Calculated properties

HSE06 predicts that W on Si's site near the interface of Si4O5N2 on Si(001) (1.4 Å into the amorphous Si4O5N2 from interface 2, at a site bonded to 1 N + 3 O) (remark: one site in one model; its rebonding leaves an atom further out short of a bond; this method missed its lab check) has an isotropic HFCC (183W) of the atom with the largest spin population, charge state -2 of 7.6 MHz.